iron dibromide (FeBr2) in C2/m by PBEsol+DMFT (remark: not the ground state) => largest long-lived d-shell local moment in the paramagnetic state 3.879 μ_B, maximum equal-time d-shell moment 3.895 μ_B
Mn5Ga2Ge in I-4m2 by PBEsol+DMFT (remark: not the ground state) => largest long-lived d-shell local moment in the paramagnetic state 2.299 μ_B, maximum equal-time d-shell moment 2.833 μ_B
iron(II) metasilicate (FeSiO3) in Pmma by PBEsol+DMFT => largest long-lived d-shell local moment in the paramagnetic state 3.850 μ_B, maximum equal-time d-shell moment 3.869 μ_B
AuNiP in P4/nmm by PBEsol+DMFT => largest long-lived d-shell local moment in the paramagnetic state 0.066 μ_B, maximum equal-time d-shell moment 0.991 μ_B, quasiparticle mass renormalisation 1.155
Ta2VWN4 in P3m1, -1.2% biaxial strain in the (0001) plane by PBEsol+DMFT => largest long-lived d-shell local moment in the paramagnetic state 0.051 μ_B, maximum equal-time d-shell moment 1.683 μ_B, quasiparticle mass renormalisation 1.053
VTaS4 in P2/c by PBEsol+DMFT => largest long-lived d-shell local moment in the paramagnetic state 0.757 μ_B, maximum equal-time d-shell moment 1.965 μ_B, quasiparticle mass renormalisation 1.529
TiBr2Cl in Amm2, +1% biaxial strain in the (100) plane by PBEsol+DMFT => largest long-lived d-shell local moment in the paramagnetic state 0.537 μ_B, maximum equal-time d-shell moment 1.437 μ_B, quasiparticle mass renormalisation 1.652
Hf6TiMnPd4 in I4mm, +4.5% shear strain between [110] and [001] by PBEsol+DMFT (remark: not the ground state) => largest long-lived d-shell local moment in the paramagnetic state 2.879 μ_B, maximum equal-time d-shell moment 3.232 μ_B
YNiS3 in Pnma, -3% biaxial strain in the (001) plane by PBEsol+DMFT => largest long-lived d-shell local moment in the paramagnetic state 0.163 μ_B, maximum equal-time d-shell moment 1.099 μ_B, quasiparticle mass renormalisation 1.239
Ta2CrFe in P42/mmc by PBEsol+DMFT => largest long-lived d-shell local moment in the paramagnetic state 0.424 μ_B, maximum equal-time d-shell moment 1.816 μ_B, quasiparticle mass renormalisation 1.390
MoCo5 in Cmmm, +3% biaxial strain in the (100) plane by PBEsol+DMFT => largest long-lived d-shell local moment in the paramagnetic state 0.665 μ_B, maximum equal-time d-shell moment 1.784 μ_B, quasiparticle mass renormalisation 2.006
Ru3Ag2Mn7 in P3m1 by PBEsol+DMFT => largest long-lived d-shell local moment in the paramagnetic state 2.137 μ_B, maximum equal-time d-shell moment 2.853 μ_B